Relaxed structures from a DFT study of the reaction O-H* + AlCl3 → O-AlCl2* + HCl (first ligand exchange) on hydroxylated α-Al2O3(0001), with 5.1 terminal OH and 5.1 bridging OH per nm²

They can include metastable forms, forms that only their symmetry keeps from distorting, and reference structures, such as a clean host or a free molecule. Many lattices were held, and may come from another functional. Learned potentials proposed many of the starting structures, and made any amorphous part.

A slab (57 Al, 3 Cl, 28 H and 98 O atoms), relaxed in r2SCAN+rVV10 with the first 56 atoms held:
186
Lattice="12.5758 0 0 -6.2879 10.891 0 0 0 27.5" pbc="T T F"
H 12.078 0.426 6
H 7.579 1.984 6.002
H 3.086 3.545 6.004
H -1.402 5.098 6.001
H 6.686 6.653 6.001
H 2.189 8.203 6
H -2.3 9.76 6
O 7.993 1.371 6.608
O 3.509 2.935 6.607
O -0.982 4.489 6.608
O 7.103 6.043 6.608
O 2.608 7.594 6.608
O -1.886 9.149 6.608
O 6.199 10.703 6.608
H 1.772 1.181 8.071
H 9.855 2.739 8.071
H 5.36 4.297 8.069
H 0.868 5.855 8.068
H -3.622 7.409 8.069
H 4.464 8.963 8.069
H -0.028 10.52 8.068
Al 7.934 1.521 8.303
Al 3.443 3.078 8.303
Al -1.048 4.633 8.303
Al 7.036 6.189 8.303
Al 2.545 7.744 8.303
Al -1.947 9.3 8.302
Al 6.138 10.855 8.303
O 1.209 1.086 8.858
O 9.293 2.642 8.858
O 4.803 4.198 8.859
O 0.311 5.755 8.858
O -4.18 7.31 8.858
O 3.904 8.866 8.857
O -0.588 10.422 8.857
O 10.981 0.625 9.012
O 3.784 1.529 9.037
O 6.489 2.181 9.012
O -0.707 3.085 9.038
O 1.997 3.737 9.011
O 7.378 4.64 9.038
O -2.493 5.293 9.012
O 2.887 6.196 9.038
O 5.591 6.848 9.012
O -1.605 7.752 9.038
O 1.1 8.405 9.012
O 6.479 9.307 9.038
O -3.392 9.96 9.012
O 1.988 10.864 9.038
Al 5.336 1.127 9.858
Al 0.844 2.683 9.858
Al 8.929 4.239 9.858
Al 4.438 5.794 9.858
Al -0.054 7.351 9.858
Al -4.545 8.906 9.858
Al 3.539 10.462 9.858
Al 2.732 0.521 10.2
Al 10.815 2.076 10.199
Al 6.323 3.632 10.202
Al 1.835 5.188 10.201
Al -2.659 6.744 10.2
Al 5.427 8.299 10.2
Al 0.934 9.857 10.201
O 4.306 0.082 11.094
O 6.744 0.551 11.128
O 9.603 0.966 11.14
O -0.187 1.637 11.09
O 2.255 2.105 11.123
O 5.117 2.52 11.143
O 7.896 3.194 11.101
O 10.335 3.66 11.125
O 0.626 4.076 11.135
O 3.409 4.747 11.098
O 5.849 5.215 11.133
O 8.709 5.628 11.144
O -1.086 6.302 11.097
O 1.355 6.773 11.127
O 4.22 7.186 11.14
O 7 7.855 11.096
O -3.138 8.323 11.122
O -0.274 8.742 11.138
O 2.506 9.416 11.098
O 4.943 9.883 11.119
O -4.766 10.297 11.131
Al 12.56 0.004 11.94
Al -0.913 4.67 11.946
Al 8.066 1.562 11.957
Al 3.577 3.115 11.959
Al 7.171 6.228 11.96
Al 2.68 7.783 11.956
Al -1.816 9.34 11.95
Al 5.403 1.032 12.461
Al 0.918 2.584 12.453
Al 8.993 4.145 12.454
Al 4.506 5.698 12.46
Al 0.018 7.257 12.457
Al -4.477 8.809 12.456
Al 3.601 10.366 12.453
O 8.35 0.075 13.277
O 11.216 0.485 13.267
O 1.086 0.954 13.298
O 3.865 1.63 13.276
O 6.728 2.048 13.297
O 9.168 2.52 13.325
O -0.624 3.183 13.261
O 2.239 3.599 13.281
O 4.68 4.067 13.326
O 7.462 4.739 13.294
O -2.259 5.152 13.292
O 0.192 5.622 13.31
O 2.968 6.299 13.27
O 5.833 6.711 13.292
O 8.27 7.174 13.323
O -1.522 7.849 13.268
O 1.339 8.271 13.29
O 3.774 8.736 13.311
O 6.551 9.4 13.251
O -3.152 9.816 13.265
O -0.708 10.289 13.311
Al 2.658 0.507 14.225
Al 10.751 2.055 14.203
Al 6.241 3.63 14.231
Al 1.771 5.182 14.218
Al -2.727 6.745 14.216
Al 5.347 8.299 14.209
Al 0.853 9.855 14.222
Al -0.827 4.581 14.53
Al -1.748 9.242 14.542
Al 6.337 10.795 14.521
Al 8.125 1.465 14.554
Al 3.645 3.015 14.559
Al 7.231 6.149 14.563
Al 2.747 7.698 14.553
O -4.705 10.393 15.332
O 6.972 0.425 15.422
O 9.68 1.068 15.366
O 2.481 1.977 15.409
O 5.199 2.605 15.398
O -1.963 3.514 15.396
O 0.707 4.173 15.375
O 6.086 5.088 15.422
O 8.785 5.729 15.407
O 1.598 6.64 15.402
O 4.303 7.287 15.368
O -2.903 8.186 15.396
O -0.194 8.837 15.379
O 5.181 9.747 15.377
O -0.328 1.491 15.515
O 3.274 4.621 15.532
O -1.22 6.177 15.522
O -2.153 10.825 15.488
O 7.776 3.065 15.589
O 6.894 7.737 15.588
O 2.387 9.297 15.576
Al 9.15 4.158 16.006
Al 5.489 1.028 16.12
Al 1.02 2.613 16.102
Al 4.626 5.741 16.119
Al 0.146 7.284 16.109
Al -4.327 8.889 16.123
Al 3.756 10.419 16.112
H 11.744 1.355 16.339
H 2.741 4.527 16.341
H -1.751 6.102 16.334
H 7.211 2.99 16.393
H 6.327 7.634 16.371
H 1.803 9.215 16.351
H -2.586 10.701 16.361
O 5.036 0.689 17.721
O 0.757 2.697 17.785
O 9.427 4.159 17.784
O 4.406 5.833 17.799
O -0.012 7.285 17.8
O -4.306 9.252 17.779
O 3.81 10.65 17.795
H 10.228 3.675 18.04
H 1.12 2.077 18.419
H 4.931 5.345 18.435
H 0.501 6.74 18.396
H 4.246 10.061 18.412
Cl 6.608 3.228 18.545
H -3.943 8.687 18.461
H 5.412 0.973 18.55
Cl 7.656 6.444 19.083
Al 8.282 4.432 19.182
Cl 9.301 3.775 20.88

A slab (57 Al, 3 Cl, 28 H and 98 O atoms), relaxed in r2SCAN+rVV10 with the first 56 atoms held:
186
Lattice="12.5758 0 0 -6.2879 10.891 0 0 0 27.5" pbc="T T F"
H 12.078 0.426 6
H 7.579 1.984 6.002
H 3.086 3.545 6.004
H -1.402 5.098 6.001
H 6.686 6.653 6.001
H 2.189 8.203 6
H -2.3 9.76 6
O 7.993 1.371 6.608
O 3.509 2.935 6.607
O -0.982 4.489 6.608
O 7.103 6.043 6.608
O 2.608 7.594 6.608
O -1.886 9.149 6.608
O 6.199 10.703 6.608
H 1.772 1.181 8.071
H 9.855 2.739 8.071
H 5.36 4.297 8.069
H 0.868 5.855 8.068
H -3.622 7.409 8.069
H 4.464 8.963 8.069
H -0.028 10.52 8.068
Al 7.934 1.521 8.303
Al 3.443 3.078 8.303
Al -1.048 4.633 8.303
Al 7.036 6.189 8.303
Al 2.545 7.744 8.303
Al -1.947 9.3 8.302
Al 6.138 10.855 8.303
O 1.209 1.086 8.858
O 9.293 2.642 8.858
O 4.803 4.198 8.859
O 0.311 5.755 8.858
O -4.18 7.31 8.858
O 3.904 8.866 8.857
O -0.588 10.422 8.857
O 10.981 0.625 9.012
O 3.784 1.529 9.037
O 6.489 2.181 9.012
O -0.707 3.085 9.038
O 1.997 3.737 9.011
O 7.378 4.64 9.038
O -2.493 5.293 9.012
O 2.887 6.196 9.038
O 5.591 6.848 9.012
O -1.605 7.752 9.038
O 1.1 8.405 9.012
O 6.479 9.307 9.038
O -3.392 9.96 9.012
O 1.988 10.864 9.038
Al 5.336 1.127 9.858
Al 0.844 2.683 9.858
Al 8.929 4.239 9.858
Al 4.438 5.794 9.858
Al -0.054 7.351 9.858
Al -4.545 8.906 9.858
Al 3.539 10.462 9.858
Al 2.731 0.52 10.199
Al 10.816 2.078 10.201
Al 6.324 3.633 10.201
Al 1.833 5.188 10.2
Al -2.657 6.744 10.204
Al 5.427 8.299 10.201
Al 0.935 9.855 10.2
O 4.303 0.08 11.092
O 6.743 0.549 11.121
O 9.605 0.967 11.137
O -0.19 1.638 11.093
O 2.25 2.102 11.119
O 5.115 2.519 11.138
O 7.898 3.196 11.099
O 10.338 3.666 11.135
O 0.623 4.074 11.138
O 3.41 4.747 11.09
O 5.853 5.216 11.133
O -1.087 6.3 11.099
O 1.353 6.771 11.124
O 4.224 7.187 11.137
O 7.001 7.857 11.1
O -3.14 8.327 11.127
O -0.273 8.742 11.136
O 2.51 9.413 11.094
O 4.946 9.884 11.121
O -4.767 10.297 11.137
O 8.711 5.629 11.151
Al 12.558 0.005 11.946
Al 8.065 1.561 11.945
Al 3.573 3.115 11.946
Al -1.811 9.34 11.949
Al -0.908 4.673 11.964
Al 7.173 6.23 11.966
Al 2.68 7.778 11.952
Al 5.401 1.03 12.455
Al 0.907 2.586 12.453
Al 8.999 4.147 12.46
Al 4.511 5.699 12.455
Al 0.015 7.257 12.46
Al -4.478 8.81 12.46
Al 3.605 10.361 12.453
O 8.355 0.065 13.264
O 11.215 0.485 13.273
O 1.077 0.956 13.302
O 3.86 1.623 13.271
O 6.73 2.047 13.276
O 9.17 2.52 13.324
O -0.631 3.189 13.276
O 2.237 3.592 13.267
O 4.68 4.066 13.309
O 7.467 4.74 13.304
O -2.259 5.162 13.323
O 0.184 5.619 13.312
O 2.976 6.297 13.253
O 5.837 6.709 13.299
O 8.269 7.174 13.332
O -1.532 7.849 13.259
O 1.344 8.269 13.28
O 3.782 8.732 13.312
O 6.552 9.401 13.266
O -3.155 9.827 13.282
O -0.717 10.293 13.303
Al 2.644 0.518 14.217
Al 10.75 2.062 14.214
Al 6.237 3.628 14.214
Al 1.771 5.17 14.202
Al -2.728 6.754 14.224
Al 5.349 8.299 14.217
Al 0.854 9.842 14.223
Al 8.128 1.45 14.527
Al 3.639 3.012 14.54
Al 2.761 7.689 14.546
Al -1.756 9.254 14.535
Al 6.326 10.796 14.534
Al -0.829 4.597 14.57
Al 7.231 6.147 14.575
O -0.219 8.84 15.331
O -4.702 10.399 15.342
O 6.976 0.407 15.378
O 9.671 1.062 15.362
O 2.484 1.969 15.404
O 5.191 2.608 15.364
O -1.982 3.524 15.42
O 0.713 4.156 15.37
O 6.084 5.085 15.437
O 8.792 5.731 15.432
O 1.607 6.609 15.352
O 4.316 7.274 15.372
O -2.903 8.189 15.384
O 5.169 9.749 15.396
O -0.335 1.494 15.522
O 3.265 4.607 15.493
O 7.748 3.041 15.56
O -1.145 6.196 15.631
O 6.901 7.743 15.601
O 2.38 9.242 15.607
O -2.116 10.829 15.589
Al 9.111 4.142 16.016
Al 5.54 1.061 16.11
Al 1.026 2.606 16.11
Al 4.602 5.717 16.114
Al 0.232 7.352 16.105
Al -4.317 8.888 16.122
Al 3.714 10.403 16.113
H 11.737 1.357 16.346
H 7.172 2.92 16.338
H 2.76 4.515 16.321
H -1.709 6.134 16.431
H 6.331 7.627 16.378
H 1.883 8.998 16.437
H -2.654 10.681 16.393
O 0.784 7.943 17.629
O 5.631 1.291 17.794
O 0.787 2.67 17.792
O 9.077 3.988 17.806
O 4.171 5.695 17.761
O -4.158 9.285 17.769
O 3.737 10.708 17.79
H 9.424 3.151 18.152
H 1.291 7.389 18.228
H 6.043 0.659 18.386
H 1.164 2.072 18.436
H -3.796 8.671 18.412
H 4.727 5.413 18.487
H 4.042 10.104 18.466
Cl -2.015 6.62 18.617
Cl 7.122 6.265 18.793
Al 8.971 5.268 19.108
Cl 9.211 4.23 20.905

A slab (57 Al, 3 Cl, 28 H and 98 O atoms), relaxed in r2SCAN+rVV10 with the first 56 atoms held:
186
Lattice="12.5758 0 0 -6.2879 10.891 0 0 0 27.5" pbc="T T F"
H 12.078 0.426 6
H 7.579 1.984 6.002
H 3.086 3.545 6.004
H -1.402 5.098 6.001
H 6.686 6.653 6.001
H 2.189 8.203 6
H -2.3 9.76 6
O 7.993 1.371 6.608
O 3.509 2.935 6.607
O -0.982 4.489 6.608
O 7.103 6.043 6.608
O 2.608 7.594 6.608
O -1.886 9.149 6.608
O 6.199 10.703 6.608
H 1.772 1.181 8.071
H 9.855 2.739 8.071
H 5.36 4.297 8.069
H 0.868 5.855 8.068
H -3.622 7.409 8.069
H 4.464 8.963 8.069
H -0.028 10.52 8.068
Al 7.934 1.521 8.303
Al 3.443 3.078 8.303
Al -1.048 4.633 8.303
Al 7.036 6.189 8.303
Al 2.545 7.744 8.303
Al -1.947 9.3 8.302
Al 6.138 10.855 8.303
O 1.209 1.086 8.858
O 9.293 2.642 8.858
O 4.803 4.198 8.859
O 0.311 5.755 8.858
O -4.18 7.31 8.858
O 3.904 8.866 8.857
O -0.588 10.422 8.857
O 10.981 0.625 9.012
O 3.784 1.529 9.037
O 6.489 2.181 9.012
O -0.707 3.085 9.038
O 1.997 3.737 9.011
O 7.378 4.64 9.038
O -2.493 5.293 9.012
O 2.887 6.196 9.038
O 5.591 6.848 9.012
O -1.605 7.752 9.038
O 1.1 8.405 9.012
O 6.479 9.307 9.038
O -3.392 9.96 9.012
O 1.988 10.864 9.038
Al 5.336 1.127 9.858
Al 0.844 2.683 9.858
Al 8.929 4.239 9.858
Al 4.438 5.794 9.858
Al -0.054 7.351 9.858
Al -4.545 8.906 9.858
Al 3.539 10.462 9.858
Al 2.732 0.52 10.201
Al 10.815 2.076 10.198
Al 6.324 3.633 10.203
Al 1.835 5.188 10.2
Al -2.659 6.744 10.2
Al 5.427 8.299 10.201
Al 0.934 9.857 10.201
O 4.307 0.081 11.095
O 6.744 0.552 11.129
O 9.603 0.966 11.14
O -0.187 1.637 11.089
O 2.255 2.105 11.123
O 5.117 2.52 11.143
O 7.896 3.194 11.102
O 10.335 3.659 11.124
O 0.626 4.075 11.135
O 3.41 4.748 11.098
O 5.849 5.217 11.135
O 8.708 5.628 11.144
O -1.085 6.301 11.095
O 1.356 6.773 11.126
O 4.22 7.186 11.141
O 7 7.856 11.097
O -3.139 8.323 11.122
O -0.273 8.743 11.136
O 2.506 9.417 11.097
O 4.943 9.884 11.118
O -4.766 10.297 11.132
Al 12.56 0.005 11.939
Al -0.913 4.669 11.944
Al -1.814 9.338 11.95
Al 8.066 1.562 11.958
Al 3.577 3.115 11.959
Al 7.172 6.23 11.962
Al 2.68 7.784 11.955
Al 5.403 1.03 12.462
Al 0.918 2.584 12.453
Al 8.992 4.144 12.454
Al 4.508 5.699 12.462
Al 0.019 7.255 12.455
Al -4.477 8.811 12.457
Al 3.6 10.366 12.452
O 8.351 0.076 13.276
O 11.214 0.486 13.268
O 1.084 0.955 13.296
O 3.867 1.627 13.28
O 6.729 2.05 13.297
O 9.167 2.52 13.328
O -0.625 3.183 13.26
O 2.24 3.598 13.281
O 4.68 4.068 13.326
O 7.461 4.741 13.295
O -2.257 5.15 13.289
O 0.194 5.621 13.309
O 2.969 6.298 13.272
O 5.834 6.714 13.3
O 8.269 7.174 13.322
O -1.52 7.849 13.261
O 1.34 8.269 13.287
O 3.773 8.737 13.31
O 6.546 9.399 13.25
O -3.15 9.817 13.267
O -0.708 10.288 13.313
Al 2.656 0.506 14.228
Al 10.75 2.055 14.202
Al 6.241 3.632 14.229
Al 1.771 5.181 14.217
Al -2.725 6.743 14.206
Al 5.343 8.303 14.21
Al 0.855 9.853 14.222
Al -0.827 4.579 14.529
Al -1.744 9.241 14.542
Al 6.333 10.796 14.518
Al 8.123 1.463 14.557
Al 3.647 3.013 14.56
Al 7.234 6.153 14.569
Al 2.746 7.696 14.551
O -4.711 10.389 15.318
O 6.969 0.422 15.417
O 9.681 1.068 15.37
O 2.483 1.974 15.409
O 5.202 2.603 15.398
O -1.962 3.511 15.396
O 0.709 4.17 15.372
O 6.086 5.091 15.424
O 8.79 5.725 15.399
O 1.6 6.638 15.404
O 4.303 7.29 15.368
O -2.897 8.175 15.382
O -0.191 8.832 15.376
O 5.178 9.75 15.38
O -0.326 1.493 15.514
O 3.277 4.619 15.534
O -1.216 6.172 15.52
O -2.155 10.811 15.519
O 7.775 3.064 15.597
O 6.915 7.741 15.622
O 2.38 9.295 15.565
Al 9.152 4.157 16.006
Al 5.487 1.024 16.126
Al 1.025 2.612 16.102
Al 4.625 5.745 16.119
Al 0.145 7.279 16.11
Al -4.298 8.902 16.123
Al 3.746 10.414 16.111
H 11.739 1.364 16.333
H 2.739 4.528 16.34
H -1.757 6.103 16.325
H 1.802 9.215 16.344
H 7.195 3.002 16.389
H 6.344 7.616 16.399
H -2.599 10.655 16.385
O -4.064 9.417 17.727
O 5.104 0.736 17.753
O 0.77 2.693 17.786
O 9.425 4.192 17.783
O 4.407 5.859 17.8
O -0.029 7.285 17.799
O 3.748 10.614 17.798
H 10.211 3.7 18.066
H 1.166 2.09 18.416
H 4.898 5.329 18.429
H 0.485 6.759 18.413
H -3.654 8.892 18.415
H 4.135 10.008 18.43
H 5.526 1.057 18.546
Cl 6.59 3.358 18.591
Cl 7.708 6.6 18.9
Al 8.275 4.58 19.151
Cl 9.272 4.036 20.902

A slab (57 Al, 3 Cl, 28 H and 98 O atoms), relaxed in r2SCAN+rVV10 with the first 56 atoms held:
186
Lattice="12.5758 0 0 -6.2879 10.891 0 0 0 27.5" pbc="T T F"
H 12.078 0.426 6
H 7.579 1.984 6.002
H 3.086 3.545 6.004
H -1.402 5.098 6.001
H 6.686 6.653 6.001
H 2.189 8.203 6
H -2.3 9.76 6
O 7.993 1.371 6.608
O 3.509 2.935 6.607
O -0.982 4.489 6.608
O 7.103 6.043 6.608
O 2.608 7.594 6.608
O -1.886 9.149 6.608
O 6.199 10.703 6.608
H 1.772 1.181 8.071
H 9.855 2.739 8.071
H 5.36 4.297 8.069
H 0.868 5.855 8.068
H -3.622 7.409 8.069
H 4.464 8.963 8.069
H -0.028 10.52 8.068
Al 7.934 1.521 8.303
Al 3.443 3.078 8.303
Al -1.048 4.633 8.303
Al 7.036 6.189 8.303
Al 2.545 7.744 8.303
Al -1.947 9.3 8.302
Al 6.138 10.855 8.303
O 1.209 1.086 8.858
O 9.293 2.642 8.858
O 4.803 4.198 8.859
O 0.311 5.755 8.858
O -4.18 7.31 8.858
O 3.904 8.866 8.857
O -0.588 10.422 8.857
O 10.981 0.625 9.012
O 3.784 1.529 9.037
O 6.489 2.181 9.012
O -0.707 3.085 9.038
O 1.997 3.737 9.011
O 7.378 4.64 9.038
O -2.493 5.293 9.012
O 2.887 6.196 9.038
O 5.591 6.848 9.012
O -1.605 7.752 9.038
O 1.1 8.405 9.012
O 6.479 9.307 9.038
O -3.392 9.96 9.012
O 1.988 10.864 9.038
Al 5.336 1.127 9.858
Al 0.844 2.683 9.858
Al 8.929 4.239 9.858
Al 4.438 5.794 9.858
Al -0.054 7.351 9.858
Al -4.545 8.906 9.858
Al 3.539 10.462 9.858
Al 2.731 0.521 10.204
Al 10.818 2.076 10.202
Al 6.324 3.633 10.2
Al 1.833 5.188 10.2
Al -2.659 6.745 10.202
Al 5.427 8.3 10.201
Al 0.934 9.856 10.199
O 4.303 0.082 11.101
O 6.742 0.548 11.125
O 9.609 0.964 11.135
O -0.183 1.636 11.098
O 2.256 2.104 11.133
O 5.115 2.517 11.144
O 7.897 3.19 11.096
O 10.338 3.661 11.126
O 0.627 4.075 11.14
O 3.407 4.744 11.096
O 5.845 5.211 11.123
O 8.709 5.631 11.137
O -1.087 6.305 11.097
O 1.35 6.772 11.119
O 4.217 7.186 11.131
O 7.001 7.861 11.095
O -3.136 8.331 11.129
O -0.277 8.746 11.14
O 2.508 9.416 11.089
O 4.95 9.884 11.123
O -4.764 10.3 11.143
Al 8.07 1.558 11.945
Al 2.679 7.783 11.94
Al 12.56 0.003 11.958
Al 3.579 3.118 11.961
Al -0.913 4.672 11.955
Al 7.168 6.228 11.95
Al -1.814 9.341 11.958
Al 5.4 1.033 12.454
Al 0.914 2.587 12.46
Al 9.001 4.146 12.456
Al 4.506 5.698 12.456
Al 0.008 7.254 12.453
Al -4.477 8.81 12.461
Al 3.613 10.364 12.453
O 8.359 0.072 13.261
O 11.222 0.488 13.28
O 1.087 0.957 13.325
O 3.87 1.629 13.294
O 6.725 2.04 13.292
O 9.176 2.51 13.309
O -0.624 3.188 13.269
O 2.241 3.601 13.295
O 4.677 4.063 13.323
O 7.461 4.738 13.266
O -2.254 5.159 13.288
O 0.181 5.625 13.311
O 2.957 6.288 13.252
O 5.832 6.705 13.266
O 8.275 7.177 13.312
O -1.53 7.855 13.277
O 1.335 8.265 13.268
O 3.781 8.734 13.297
O 6.561 9.409 13.277
O -3.152 9.829 13.297
O -0.713 10.3 13.326
Al 2.648 0.52 14.229
Al 10.754 2.071 14.216
Al 6.256 3.633 14.213
Al 1.753 5.189 14.209
Al -2.738 6.743 14.224
Al 5.353 8.286 14.225
Al 0.87 9.835 14.203
Al 8.157 1.469 14.529
Al 7.237 6.13 14.543
Al 2.744 7.684 14.521
Al 3.639 3.039 14.565
Al -0.846 4.586 14.551
Al -1.756 9.244 14.556
Al 6.341 10.795 14.558
O 4.277 7.28 15.328
O 7.022 0.402 15.397
O 9.692 1.061 15.372
O 2.493 1.977 15.421
O 5.194 2.617 15.405
O -1.993 3.528 15.4
O 0.71 4.176 15.367
O 6.082 5.072 15.391
O 8.79 5.723 15.378
O 1.587 6.637 15.379
O -2.91 8.204 15.422
O -0.199 8.847 15.369
O 5.178 9.755 15.408
O -4.68 10.386 15.397
O -0.317 1.509 15.534
O 7.766 3.064 15.524
O 6.831 7.709 15.499
O 2.37 9.272 15.515
O 3.308 4.627 15.601
O -1.21 6.185 15.568
O -2.104 10.844 15.594
Al 5.559 1.047 16.007
Al 1.033 2.63 16.118
Al 9.132 4.172 16.11
Al 4.665 5.781 16.124
Al 0.158 7.304 16.112
Al -4.394 8.81 16.122
Al 3.719 10.393 16.102
H 11.722 1.416 16.34
H 7.231 2.99 16.333
H -1.788 6.105 16.347
H 1.862 9.139 16.336
H 2.737 4.517 16.381
H 6.392 7.579 16.369
H -2.673 10.773 16.393
O -4.826 8.493 17.732
O 5.843 1.061 17.783
O 0.824 2.733 17.8
O 8.984 4.178 17.802
O 4.751 6.192 17.768
O 0.176 7.517 17.797
O 3.468 10.483 17.786
H 6.642 0.575 18.042
H 1.34 2.227 18.429
H 9.503 3.642 18.4
H 0.566 6.913 18.429
H 3.851 9.875 18.419
H 5.132 5.64 18.451
H -4.458 8.82 18.549
Cl 3.022 0.164 18.569
Cl 4.102 3.385 19.047
Al 4.706 1.368 19.181
Cl 5.727 0.732 20.887

A slab (57 Al, 3 Cl, 28 H and 98 O atoms), relaxed in r2SCAN+rVV10 with the first 56 atoms held:
186
Lattice="12.5758 0 0 -6.2879 10.891 0 0 0 27.5" pbc="T T F"
H 12.078 0.426 6.001
H 7.579 1.984 6.002
H 3.086 3.545 6.004
H -1.402 5.098 6.001
H 6.686 6.653 6.001
H 2.189 8.203 6
H -2.3 9.76 6
O 7.993 1.37 6.608
O 3.509 2.935 6.608
O -0.982 4.489 6.608
O 7.103 6.042 6.608
O 2.608 7.594 6.608
O -1.886 9.149 6.608
O 6.199 10.703 6.608
H 1.772 1.181 8.071
H 9.855 2.739 8.071
H 5.36 4.297 8.069
H 0.868 5.855 8.068
H -3.622 7.409 8.068
H 4.464 8.963 8.068
H -0.028 10.52 8.068
Al 7.934 1.521 8.303
Al 3.443 3.078 8.302
Al -1.048 4.634 8.303
Al 7.036 6.189 8.303
Al 2.545 7.744 8.302
Al -1.947 9.3 8.302
Al 6.138 10.856 8.303
O 1.209 1.086 8.858
O 9.294 2.642 8.858
O 4.803 4.198 8.859
O 0.311 5.755 8.858
O -4.18 7.31 8.858
O 3.904 8.866 8.857
O -0.588 10.422 8.856
O 10.981 0.625 9.012
O 3.784 1.529 9.038
O 6.489 2.181 9.012
O -0.707 3.085 9.038
O 1.997 3.737 9.012
O 7.378 4.64 9.038
O -2.493 5.293 9.012
O 2.887 6.196 9.038
O 5.591 6.848 9.012
O -1.605 7.752 9.038
O 1.1 8.405 9.012
O 6.479 9.307 9.038
O -3.392 9.96 9.012
O 1.988 10.864 9.038
Al 5.336 1.127 9.858
Al 0.844 2.683 9.858
Al 8.929 4.239 9.858
Al 4.438 5.794 9.858
Al -0.054 7.351 9.858
Al -4.545 8.906 9.858
Al 3.54 10.462 9.858
Al 2.73 0.52 10.199
Al 10.816 2.078 10.202
Al 6.324 3.633 10.201
Al 1.833 5.188 10.2
Al -2.656 6.744 10.204
Al 5.427 8.299 10.201
Al 0.936 9.854 10.2
O 4.304 0.08 11.091
O 6.743 0.549 11.121
O 9.606 0.967 11.138
O -0.19 1.638 11.095
O 2.25 2.102 11.119
O 5.115 2.519 11.137
O 7.898 3.196 11.098
O 10.338 3.666 11.135
O 0.623 4.074 11.138
O 3.41 4.747 11.09
O 5.853 5.216 11.132
O -1.087 6.301 11.1
O 1.353 6.771 11.125
O 4.223 7.187 11.138
O 7.001 7.856 11.101
O -3.139 8.326 11.127
O -0.273 8.742 11.137
O 2.511 9.413 11.095
O 4.947 9.883 11.123
O -4.766 10.296 11.137
O 8.711 5.63 11.15
Al 12.559 0.004 11.948
Al 8.066 1.561 11.944
Al 3.573 3.115 11.944
Al -1.812 9.34 11.949
Al -0.908 4.673 11.965
Al 7.173 6.229 11.965
Al 2.681 7.779 11.955
Al 5.401 1.03 12.453
Al 0.907 2.586 12.454
Al 9 4.147 12.46
Al 4.51 5.699 12.454
Al 0.016 7.257 12.461
Al -4.478 8.809 12.46
Al 3.605 10.361 12.455
O 8.354 0.064 13.265
O 11.216 0.485 13.276
O 1.078 0.955 13.303
O 3.861 1.624 13.267
O 6.73 2.046 13.274
O 9.17 2.52 13.323
O -0.63 3.188 13.277
O 2.237 3.593 13.266
O 4.68 4.066 13.307
O 7.467 4.74 13.301
O -2.258 5.161 13.323
O 0.185 5.62 13.313
O 2.976 6.298 13.256
O 5.837 6.708 13.296
O 8.271 7.173 13.334
O -1.532 7.849 13.263
O 1.345 8.271 13.284
O 3.782 8.733 13.315
O 6.554 9.401 13.266
O -3.154 9.825 13.281
O -0.717 10.294 13.303
Al 2.646 0.518 14.213
Al 10.749 2.062 14.215
Al 6.237 3.628 14.21
Al 1.772 5.171 14.206
Al -2.727 6.753 14.23
Al 5.351 8.297 14.218
Al 0.853 9.844 14.223
Al 8.126 1.45 14.525
Al 3.639 3.013 14.537
Al -1.757 9.254 14.536
Al 6.33 10.797 14.538
Al -0.828 4.596 14.57
Al 7.231 6.144 14.573
Al 2.762 7.691 14.551
O -0.217 8.842 15.333
O -4.696 10.398 15.346
O 6.975 0.409 15.382
O 9.669 1.064 15.359
O 2.487 1.967 15.399
O 5.192 2.609 15.362
O -1.981 3.524 15.42
O 0.712 4.154 15.371
O 6.084 5.083 15.434
O 8.79 5.729 15.434
O 1.606 6.612 15.357
O 4.317 7.272 15.375
O -2.903 8.191 15.391
O 5.173 9.747 15.395
O -0.331 1.492 15.534
O 3.263 4.605 15.49
O 7.745 3.045 15.551
O -1.15 6.196 15.629
O 6.896 7.739 15.59
O 2.389 9.247 15.621
O -2.116 10.833 15.579
Al 9.111 4.139 16.015
Al 5.536 1.063 16.11
Al 1.033 2.606 16.113
Al 4.602 5.712 16.112
Al 0.228 7.351 16.107
Al -4.325 8.881 16.123
Al 3.727 10.412 16.117
H 7.163 2.936 16.326
H 2.767 4.509 16.325
H 11.743 1.345 16.358
H -1.71 6.131 16.431
H 6.328 7.627 16.371
H 1.885 9.008 16.445
H -2.664 10.704 16.376
O 0.75 7.93 17.642
O 5.582 1.287 17.796
O 0.843 2.676 17.8
O 9.071 3.95 17.802
O 4.17 5.666 17.757
O -4.242 9.227 17.785
O 3.804 10.756 17.786
H 9.42 3.106 18.131
H 1.241 7.376 18.254
H 5.963 0.656 18.408
H 1.263 2.095 18.434
H -3.89 8.606 18.425
H 4.725 5.378 18.48
H 4.189 10.19 18.455
Cl -2.028 6.575 18.625
Cl 7.115 6.2 18.828
Al 8.97 5.21 19.122
Cl 9.229 4.136 20.897
